First-principles data

r2SCAN-D4//ωB97X-D3(BJ) gives the gas-phase formation of Pt(CH3CH2O)Cl(CO)2 and HCl from PtCl2(CO)2 and CH3CH2OH by protonolysis (remark: the same calculation in ωB97M-V missed its lab check on activation energies) a 298 K activation enthalpy for the singlet channel measured from the separated-reactant asymptote of 93.1 kJ/mol.
HSE06-D3(BJ)//r2SCAN+rVV10 predicts that the etch step (*O)SiF3 + HF(g) + NH3(g) → *OH + NH3(g) + SiF4(g) (HF breaking the last Si-O back bond, with NH3 as the proton's relay; once the site has reacted with 1 HF) on amorphous SiO2 with an OH coverage of 4.1 nm⁻² (Si site, starting bonds (Å): F 1.56, F 1.57, F 1.57, O 1.59, cell 1.45 nm²) (remark: r2SCAN+rVV10 missed its lab check on barriers; a barrierless path may exist; a higher saddle may lie on the way; one patch of a glass that a learned potential made; one site of one small amorphous model; the saddle covers only a later part of the step; the surface is metastable, as it has a lower form) has a forward activation barrier starting from the adsorbed reactant of 0.62 eV and a TS energy relative to separated reactants of -0.98 eV.
binary-encounter-Bethe (BEB) theory on G0W0 levels//ωB97X-D3(BJ) predicts that gaseous NbOCl (name: chlorooxoniobium) (remark: not checked against measurements) has a total cross section for ionization by electron impact at 50 eV of 10.2 Å², a total cross section for ionization by electron impact at 70 eV of 10.6 Å², a total cross section for ionization by electron impact at 100 eV of 10.3 Å², a total cross section for ionization by electron impact at 200 eV of 8.17 Å², a total cross section for ionization by electron impact at 500 eV of 4.81 Å² and a total cross section for ionization by electron impact at 1000 eV of 2.92 Å².
HSE06 on r2SCAN geometries gives germanium interstitial at the 90° Shockley partial in silicon (Fd-3m) (Burgers vector 1/6⟨112⟩, line along ⟨110⟩, glide plane (111), core structure: glide set, with the single-period reconstruction, one defect per 15.4 Å of line) (remark: the same calculation in r2SCAN missed its lab check; the clean core has a lower form, which was corrected for) a binding energy to the dislocation (positive = attractive) for a mid-gap Fermi level, charge state 0 at the core and +2 in the bulk of 2.02 eV, a binding energy to the dislocation in charge state 0 (positive = attractive) of 2.13 eV and a binding energy to the dislocation in charge state -1 (positive = attractive) of 2.47 eV.
r2SCAN+rVV10 gives a Pca2_1 ZrO2 (111) slab in vacuum (6 cation layers) (spontaneous polarization along c, positive termination takes up 1 OH⁻ and negative termination 1 H⁺, both per 46 Å²) (remark: not checked against measurements) a CN_eff (cation layer 1 from the polarization's positive face) of 6.0, a CN_eff (cation layer 2 from the polarization's positive face) of 6.7, a CN_eff (cation layer 3 from the polarization's positive face) of 6.8, a CN_eff (cation layer 4 from the polarization's positive face) of 6.8, a CN_eff (cation layer 5 from the polarization's positive face) of 6.7 and a CN_eff (cation layer 6 from the polarization's positive face) of 5.8.
HSE06 at r2SCAN's lattice gives P on the Si site paired with a Si vacancy in zircon (ZrSiO4) (charge 0, Cs symmetry, local vibrational mode: the 2nd highest of 2) (remark: its lab check passed, but had no case like this; may lie within the host's longitudinal optical band) a mode frequency (harmonic) of 1129 cm^-1.
harmonic transition-state theory on optB88-vdW//rev-vdW-DF2 gives the elementary step Hf(NH2)(HF)F2* → Hf(NH2)F2* + HF* on HfN(100) with mixed Hf/N termination (remark: the same calculation in rev-vdW-DF2 missed its lab check on barriers; freeing the products takes more than this barrier; a reactant or product has no intact minimum) a log10 k_fwd (s⁻¹) at 200 °C of 12.7, a log10 k_fwd (s⁻¹) at 300 °C of 12.7 and a log10 k_fwd (s⁻¹) at 400 °C of 12.7.
r2SCAN predicts that an added bromine atom in amorphous TiSi (in one cell, at the highest saddle of the easiest endless path, with nearby atoms Ti 2.42, Ti 2.52, Ti 2.55, Si 2.56, Ti 2.56, Si 2.77, Ti 2.77 Å away, without zero-point energy) (remark: not checked against measurements; a site's energy may be too low, if the glass itself settled; a most stable site has a host atom moved to another place, and a lower one may have been missed; an unconverged hop may be higher; the chain of hops may not join up in DFT; for H in metallic glasses such barriers are mostly above the measured ones; a learned potential made the glass) has a diffusion activation energy ED of 2.73 eV.
r2SCAN ΔSCF on r2SCAN+rVV10 geometries gives a C atom (bonded to H, 2 C and Ru; one of 5 alike) of intact adsorbed RuCp2 on bare NiSi(010), in the setting Pnma, whose b is the shortest axis (coverage 0.89 per nm²) (remark: not checked against measurements; the thin slab distorts; the surface is metastable, as it has a lower form; partly dissociated, with a bond stretched by over 18%) a work-function-corrected C 1s BE shift (adsorbate-free surface Φ added) relative to C bonded to H, 2 C and Ru in gas-phase Ru(C5H5)2 of -0.46 eV, an initial-state part of the C 1s shift (relative to C bonded to H, 2 C and Ru in gaseous RuCp2, after adding the adsorbate-free surface's work function) of 1.67 eV and a final-state (screening) part of the C 1s shift (relative to C bonded to H, 2 C and Ru in gaseous RuCp2, after adding the adsorbate-free surface's work function) of -2.13 eV.
HSE06 gives Ag in an interstitial position in α-aluminium oxide (R-3c) (charge 0, spin 1/2, about C3 symmetry, nucleus: Ag with 2 Al at 2.17 to 2.41 Å and 6 O at 2.22 to 2.27 Å, part of the defect, 2.17 Å from the atom with the most spin) (remark: this charge is never the stable one) a N↑ − N↓ in the atom's Voronoi cell of 0.183 electrons, a Ns↑ − Ns↓ in the atom's PAW sphere of 0.058 electrons, a Np↑ − Np↓ in the atom's PAW sphere of 0.025 electrons, a d contribution to the site's PAW-sphere spin magnetisation of 0.014 electrons and a Nf↑ − Nf↓ in the atom's PAW sphere of 0.004 electrons.
HSE06 predicts that Rh on the Ti site in rutile titania (overall spin moment 1 μB when the defect charge is 0, 0 μB when it is -1) (remark: depends on the cell's size; the host also self-traps holes; such barriers missed their lab check, and real ones can be far lower) has a classical hole capture barrier at charge -1 from the configuration coordinate diagram of 0.11 eV and a Marcus hole-capture barrier, q = -1 of 0.10 eV.
r2SCAN gives interstitial oxygen near the interface between amorphous Hf0.5Zr0.5O2 and the underlying amorphous SiO2 (within amorphous Hf0.5Zr0.5O2, 1.2 Å off interface 1, attached to 3 Zr in charge state q = +1, to 3 Zr in charge state q = -2) (remark: one site in one model; shallow levels aren't counted; includes a wider rearrangement of the stack; the defect moves or rebonds away from this site) an energetically favored charge state with the Fermi level at the top of the valence band of amorphous Hf0.5Zr0.5O2 of 0.00 e and a stable charge state with the Fermi level at the conduction band minimum of a-Hf0.5Zr0.5O2 of -2 e.
r2SCAN predicts that an H atom (of a hydroxyl; nearest O at 0.969 and 2.55 Å; its O has Ga at 1.87 Å (which has 4 O), Ga at 2.22 Å (5 O)) at interstitial H (charge +1; as a hydroxyl; nearest metals Ga at 2.4 Å, Ga at 2.7 Å, Ga at 3.1 Å, Ga at 3.3 Å and Ga at 3.3 Å) in Ga2O3 in the amorphous phase (remark: such values missed their lab check, which had only other elements; a learned potential made the glass) has a C_Q(²H) of 0.293 MHz and an electric-field-gradient (EFG) asymmetry η of 0.07.
ωB97M-V/SMD//B3LYP-D4 predicts that the Si–Si bond-breaking reaction of F⁻ with SiF3-Si(SiH3)(GeH3)2, a cluster model for SiGe, in water (microsolvated by 3 extra waters, 1 mol/L etchant, associative route) (remark: this method missed its lab check) has a gas-phase ΔEel part of the activation Gibbs energy at 25 °C of 44.0 kJ/mol, a continuum solvation component of the Gibbs free energy barrier at 25 °C of 0.1 kJ/mol, a zero-point correction to the Gibbs free energy barrier at 25 °C of -3.7 kJ/mol, a thermal enthalpy term ΔH‡_therm of the Gibbs energy of activation at 25 °C of -6.1 kJ/mol and an entropy term (-TΔS) of the free energy barrier at 25 °C of 13.5 kJ/mol.
r2SCAN predicts that In on Ga's site next to Si on Ga's site in wurtzite GaN (P63mc) (charge +1, C1 symmetry, atom: the defect's Si, with 4 N as neighbours) has an on-site IFC along the stiffest principal axis (rest of the lattice fixed) of 31.9 eV/Å², an intermediate principal value of the onsite force-constant tensor Φii (all other atoms clamped) of 30.5 eV/Å² and a self-force constant along the softest principal axis with the rest of the lattice frozen of 28.5 eV/Å².
RPBE//rev-vdW-DF2 predicts that the reaction CHCCHCHC* → CCHCHC* + CH* on Pt(111) (remark: not checked against measurements) has a reaction energy with each species adsorbed separately of -0.12 eV.
r2SCAN gives Y on the Hf site paired with H in an interstitial position in baddeleyite-type hafnium dioxide (overall spin moment 0 μB when the defect charge is 0, 1 μB when it is -1) (remark: one charge is never the lowest (negative U); one charge would lose its carrier to a band; from an extrapolated curve; such barriers missed their lab check, and real ones can be far lower) a height of the crossing point above the initial-state minimum in the configuration coordinate diagram, electron capture at q = 0 of 0.25 eV and a Marcus activation energy for electron capture by the defect in charge state 0 of 0.27 eV.
PW6B95-D3(BJ)//ωB97X-D3(BJ) gives the reactant complex of the gas-phase protolysis NiCp2 + PH3 → Ni(PH2)Cp + CpH (triplet multiplicity) (remark: not checked against measurements) a relative enthalpy at 298 K (vs. separated reactants) of -6.8 kJ/mol.
r2SCAN+rVV10 predicts that the etch step CHF3(g) → CHF2 (on 1 O) + F (on 1 W) (CHF3 breaking its C-F bond) on clean (001)-oriented slab of monoclinic WO3 (1.08 nm^2 surface supercell) (remark: not checked against measurements) has an E_ads of the reactant prior to reaction (more negative = stronger binding) of -0.55 eV, a ΔE from the separated reactants to the product of -0.52 eV and a reaction energy of the same dissociation from separated reactants to the lowest-energy product found (bonding may differ from the equation) of -0.75 eV.
r2SCAN+rVV10//rev-vdW-DF2 predicts that the reaction of 1,3-cyclohexadiene (chd*) to cyclo[CH2CHCHCHCHCH]* + H* on Cl-covered Mo(110) with 8.0 Cl per nm² (1.12 nm² cell, chd: 1,3-cyclohexadiene) (remark: the same calculation in rev-vdW-DF2 missed its lab check on clean surfaces' barriers; the barrier may be too low, as DFT didn't follow the whole path) has an activation barrier relative to the adsorbed reactant of 1.30 eV and a transition-state energy relative to the gas-phase reactant of 0.86 eV.
HSE06 on r2SCAN geometries predicts that an O atom (of a hydroxyl; neighbours Zn at 2.03 Å (which has 4 O), In at 2.22 Å (6 O), In at 2.41 Å (5 O); H at 0.980 Å; 0.98 Å from the defect) at interstitial H (charge +1; as a hydroxyl; nearest metals In at 2.4 Å, Zn at 2.4 Å, In at 2.7 Å, Zn at 2.7 Å and In at 2.7 Å) in a-InZnO (In:Zn = 1:1) (remark: such values missed their lab check; a learned potential made the glass) has a ¹⁷O quadrupolar coupling constant C_Q of -4.72 MHz and an electric-field-gradient (EFG) asymmetry η of 0.36.
RPBE at r2SCAN's lattice predicts that C on the Si site paired with H in an interstitial position in zinc-blende Si0.5Ge0.5 (F-43m) (an ordered alloy, charge 0, C3v symmetry, local vibrational mode: the highest of 4, mainly a stretch of C-H) has a harmonic frequency calculated in the 64-atom host supercell with one k-point of 2685 cm^-1.
r2SCAN+rVV10 predicts that the reaction CH3* + H* → CH4(g) (recombinative desorption) at two top atoms that face each other across a trough (In-CH3 and Sb-H) on otherwise clean (110)-oriented InSb surface (periodic surface cell, 1.80 nm²) has a ZPVE correction to the activation barrier of -0.04 eV and a zero-point vibrational contribution to the energy of reaction to the separated products of 0.08 eV.
r2SCAN+rVV10 gives an O vacancy near the interface of amorphous Al2O3 on monolayer MoS2 (6.3 Å into the amorphous Al2O3 from interface 2, at a site bonded to 3 Al) (remark: one site in one model; one charge is only metastable; includes a wider rearrangement of the stack; not converged with the cell's size; an unsure charge correction; the same calculation in HSE06 missed its lab check) a CTL (+1/0) referenced to the VBM of single-layer MoS2 of 1.74 eV.
RPBE on r2SCAN geometries predicts that V on W's site in amorphous Ta40W35Si25 (mean over sites) (remark: not checked against measurements; a learned potential made the glass; only 2 sites gave a value) has a substitutional defect formation energy (bulk V and bulk W reservoirs) of -0.47 eV.
rev-vdW-DF2 gives Pd/AlN(10-10) (single adatom, bare surface) (remark: the same calculation in r2SCAN+rVV10 missed its lab check on barriers) a lowest hopping diffusion barrier of 0.481 eV and a hopping diffusion barrier E_hop along the next-easiest direction after the easiest of 0.800 eV.
PBEsol gives an isolated W adatom on a pseudomorphic Ir monolayer on Cu(111) (remark: the same calculation in r2SCAN+rVV10 missed its lab check on metal adatoms; the adatom is metastable, as it's lower once it enters or rearranges the surface; the adatom is partly embedded, or the surface buckles under it; the added element's arrangement is assumed) an adsorption energy relative to the free atom (negative = bound) of -7.131 eV.
r2SCAN gives an O atom (bonded to 2 In and 2 Zn; 3.56 Å from the defect) at an O vacancy holding two H (charge 0; as two H on metals; the missing O was bonded to 1 In and 3 Zn; nearest metals Zn at 1.9 Å, Zn at 2.0 Å, In at 2.1 Å, Zn at 2.7 Å and Zn at 2.9 Å) in a-InZnO (In:Zn = 1:2) (remark: not checked against measurements; a learned potential made the glass; with the core hole its sign may differ) an O 1s binding energy shift without final-state effects, relative to the O average in the defect-free film of 0.07 eV and a change in the atom's initial-state O 1s binding energy on introducing the defect of -0.06 eV.
RPBE//rev-vdW-DF2 gives the reaction Ru(C6H6)(tmm)* → Ru(tmm)* + C6H6* on Ru(0001) precovered with 10.1 H per nm² (1.59 nm² cell, tmm: trimethylenemethane) (remark: the search may have missed a lower arrangement of the layer; any barrier to entering the layer is left out; DFT didn't follow the whole path) a transition-state energy relative to the gas-phase reactant of 1.35 eV.
optB88-vdW//rev-vdW-DF2 predicts that TaBr5 adsorbed on the Si-terminated (10-12) face of TaSi2 after preadsorption of 3.9 N(CH3)2 species per nm² (cell cross-section 1.53 nm^2) (remark: the same calculation in rev-vdW-DF2 missed its lab check on clean surfaces; it may split as it lands; an adsorbed state may be short-lived; it binds differently on the clean surface) has a coverage-induced change in adsorption energy from the clean surface (positive if weaker) of 1.05 eV.
r2SCAN predicts that N on P's site next to Zn on Ga's site in zinc-blende GaP (F-43m) (charge -1, C3v symmetry, local vibrational mode: the 2nd highest of 2) has a mode frequency (harmonic) of 442 cm^-1, a harmonic frequency calculated in the 64-atom host supercell with one k-point of 443 cm^-1 and a harmonic frequency ω with nitrogen-15 substituted for the defect's nitrogen-14 atom of 430 cm^-1.
r2SCAN+rVV10 predicts that the etch step (*C)3Si• + CH3F(g) → (*C)3SiF + CH3(g) (the dangling bond taking F from CH3F) on H-terminated 4H-SiC(0001) (one H per surface Si atom) (supercell cross-section 0.98 nm²) (remark: on the hexagonally stacked one of this polytype's two terraces) has a ZPE correction to the activation energy from the adsorbed state of -0.07 eV, a ZPE correction to the transition-state energy relative to the separated reactants of -0.06 eV, a ZPE correction to E_ads (before reaction) of 0.01 eV and a zero-point energy correction to the reaction energy from separated reactants to separated products of -0.16 eV.